Ir 2-atom cluster on dimerized Si(100)-(2×1) carrying a single Cl on every dimer atom, lowest-energy motif found, surface reactions not excluded by r²SCAN+rVV10 (remark: an atom lies within the surface; the lowest form lies wholly beneath the top layer; it reacts with the surface, and a lower structure may well be missing) → Bader charge transfer from the cluster to the support (positive when the cluster loses electrons) -3.35 e, adhesion energy of the cluster to the support, without cluster relaxation energy (positive = attractive) 11.73 eV